Computed values

With DFT (PBEsol), we obtain for a neutral nitrogen-site vacancy (next to 3 Si and 1 Zn) in ZnSiN$_{2}$ (space group R3m, no. 160) (biaxial ε$_{∥}$ = -1.2%, (0001) plane in the ordered lattice's basis, cell size 28 atoms) a net spin moment of the cell of 0.999 μB and a largest spin moment on one atom of 0.085 μB.

With optB88-vdW, we obtain for yttrium at the strontium position (site 1 of 2) in monoclinic Ba2Sr2MoRuO8 (space group #5) (1-in-6 replacement) a net spin moment of the cell of 1 μB and a largest spin moment on one atom of 0.461 μB.

Calculations on the neutral hydrogen interstitial in w-BN (space group P6$_{3}$mc, no. 186) (36 atoms per supercell) with PBE+D3 yield a net spin moment of the cell of 1 μB and a largest spin moment on one atom of 0.296 μB.

Calculations on substitutional Cu on the Mg site (next to 2 As and 3 Br) in hexagonal Mg4AsBr3Cl2 (space group P-62m) (dopant: Cu, 25%) with DFT (PBEsol) (remark: doubtful) yield a net spin moment of the cell of 0.200 μB and a largest spin moment on one atom of 0.052 μB.

Calculations on a lithium-for-magnesium substitution (site 2 of 2) in ordered Mg$_{2}$Ge$_{0.5}$Sn$_{0.5}$O$_{4}$ (space group P3m1, no. 156) (on 1 of 8 sublattice sites) with DFT (PBE) yield a net spin moment of the cell of 0.997 μB and a largest spin moment on one atom of 0.177 μB.

Calculations on As substituting for Si (next to 3 Ge and 1 Si) in GeSi2 (space group P3m1) (1 in 16) with DFT-LDA (remark: doubtful) yield a net spin moment of the cell of 0.000 μB and a largest spin moment on one atom of 0.000 μB.

Calculations on a phosphorus-for-sulfur substitution (site 1 of 2) in SrLa$_{2}$S$_{2}$Se$_{2}$ (space group Cc, no. 9) (25% P substitution) with PBE+D3(BJ) (remark: doubtful) yield a net spin moment of the cell of 0.500 μB and a largest spin moment on one atom of 0.262 μB.

With rSCAN, we obtain for the neutral hydrogen interstitial in MgCr$_{2}$O$_{4}$ (space group I4$_{1}$/amd, no. 141) (28 atoms per supercell) a net spin moment of the cell of 1 μB and a largest spin moment on one atom of 3.477 μB.

With DFT (PBE), we obtain for N substituting for O (site 4 of 4) in SnSi3O8 (space group P2/m) (12.5% N) a net spin moment of the cell of 1 μB and a largest spin moment on one atom of 0.558 μB.

With DFT (PBE), we obtain for a nitrogen-for-oxygen substitution (next to 1 Ti) in BaPbTi$_{2}$O$_{6}$ (space group I4mm, no. 107) (on 1 of 18 sublattice sites) (remark: doubtful) a net spin moment of the cell of 1.002 μB and a largest spin moment on one atom of 0.370 μB.

With revPBE, we obtain for a neutral arsenic-site vacancy (next to 1 Ga and 3 In) in ordered In$_{0.5}$Ga$_{0.5}$As (space group R3m, no. 160) (32 atoms per supercell) (remark: doubtful) a net spin moment of the cell of 0.203 μB and a largest spin moment on one atom of 0.032 μB.

Calculations on a phosphorus-for-sulfur substitution in Zn$_{3}$SSe$_{2}$ (space group P3m1, no. 156) (on 1 of 4 sublattice sites) with DFT-LDA (remark: doubtful) yield a net spin moment of the cell of 0.371 μB and a largest spin moment on one atom of 0.104 μB.

Calculations on a zinc-for-aluminum substitution in TlAlF$_{4}$ (space group I4/mcm, no. 140) (on 1 of 4 sublattice sites) with mBJ yield a net spin moment of the cell of 1 μB and a largest spin moment on one atom of 0.127 μB.

With PBEsol+D3(BJ)-ATM, we obtain for a neutral iodine-site vacancy (4-fold site) in CsCu$_{2}$I$_{3}$ (space group Cmcm, no. 63) (24 atoms per supercell) (remark: doubtful) a net spin moment of the cell of 0.351 μB and a largest spin moment on one atom of 0.023 μB.

Calculations on a neutral tantalum-on-lithium antisite (site 1 of 2) in ordered LiTa$_{0.5}$Nb$_{0.5}$O$_{3}$ (space group R3, no. 146) (40 atoms per supercell) with DFT (PBE) yield a net spin moment of the cell of 1.997 μB and a largest spin moment on one atom of 0.320 μB.

Calculations on a bismuth-for-selenium substitution in ordered CdSe$_{0.5}$Te$_{0.5}$ (space group R3m, no. 160) (on 1 of 7 sublattice sites) with DFT-LDA (remark: doubtful: the moment doesn't fit the electron count, so bands are partly filled on this k-mesh) yield a net spin moment of the cell of 0.685 μB and a largest spin moment on one atom of 0.106 μB.